Formula & System & Theory & Remark & Thermochemical threshold energy at 0 K [eV] \\
\hline
electron-impact fragmentation of MnI(CO)$_2$ gas into the anion MnI(CO)⁻ and the cation CO⁺ & - & CCSD(T)//ωB97X-D3(BJ) & not checked against measurements & 13.29 \\
electron-impact fragmentation of BCl$_3$(PH$_3$) gas into the anion BCl$_3$⁻ and the cation PH$_3$⁺ & - & B2GP-PLYP-D3(BJ)//ωB97X-D3(BJ) & not checked against measurements & 9.49 \\
the gas-phase dissociative electron attachment e⁻ + C2HF → CF + CH⁻ & parent molecule: fluoroacetylene & ωB97M-V//ωB97X-D3(BJ) & not checked against measurements & 6.22 \\
gas-phase dissociative ionization e⁻ + c-C3F6O → C3F5O (SMILES FC(F)(F)[C]1OC1(F)F) + F⁺ + 2 e⁻ & parent molecule: hexafluoropropylene oxide & CCSD(T)//ωB97X-D3(BJ) & - & 22.37 \\
gas-phase dissociative electron attachment e⁻ + SiMe2(OMe) → SiMe2⁻ + OCH3 & - & B2GP-PLYP-D3(BJ)//ωB97X-D3(BJ) & not checked against measurements & 3.41 \\
the gas-phase dissociative electron attachment e⁻ + TaO(OMe) → TaO⁻ + OCH3 & - & CCSD(T)//ωB97X-D3(BJ) & not checked against measurements & 3.79 \\
Cl⁻ production by DEA to gas-phase MoO$_2$Cl(NH$_2$) with MoO$_2$(NH$_2$) as the neutral fragment & - & B2GP-PLYP-D3(BJ)//ωB97X-D3(BJ) & not checked against measurements & 0.92 \\
the gas-phase ion-pair formation e⁻ + InMe2(CH2SiMe3) → InMe(CH2SiMe3)⁺ + CH3⁻ + e⁻ & - & r²SCAN-D4//ωB97X-D3(BJ) & not checked against measurements & 8.20 \\
gas-phase dissociative electron attachment e⁻ + SiMe2Cl → SiMeCl + CH3⁻ & - & CCSD(T)//ωB97X-D3(BJ) & not checked against measurements & 2.30 \\
gas-phase dissociative ionization e⁻ + Ga(CH2Ph)Cl2 → GaCl2⁺ + CH2Ph + 2 e⁻ & - & B2GP-PLYP-D3(BJ)//ωB97X-D3(BJ) & not checked against measurements; spin-contaminated & 10.95 \\
gas-phase dissociative ionization e⁻ + CuF(vtms) → CuF + SiMe3(vinyl)⁺ + 2 e⁻ & vtms: vinyltrimethylsilane & r²SCAN-D4//ωB97X-D3(BJ) & not checked against measurements & 11.21 \\
F⁻ production by DEA to gas-phase SnF$_3$(OH) with SnF$_2$(OH) as the neutral fragment & - & B2GP-PLYP-D3(BJ)//ωB97X-D3(BJ) & not checked against measurements & 1.23 \\
gas-phase dissociative electron attachment e⁻ + Nb(O)Me2 → NbMe2 + O⁻ & - & ωB97M-V//ωB97X-D3(BJ) & not checked against measurements & 6.19 \\
gas-phase dissociative electron attachment e⁻ + EtC≡CEt → CH3CH2CCCH2CH2⁻ + H & parent molecule: 3-hexyne & r²SCAN-D4//ωB97X-D3(BJ) & not checked against measurements & 4.06 \\
electron-induced breakup of a free SbOCl$_3$ molecule into structurally rearranged SbOCl$_2$⁺, a neutral chlorine atom and 2 outgoing electrons & - & PBE0-D3(BJ)//ωB97X-D3(BJ) & not checked against measurements & 11.91 \\
gas-phase dissociative ionization e⁻ + MoCp(NH2)2 → Mo(NH2)2⁺ + Cp + 2 e⁻ & - & B2GP-PLYP-D3(BJ)//ωB97X-D3(BJ) & not checked against measurements; a ground state's spin is unsure & 10.36 \\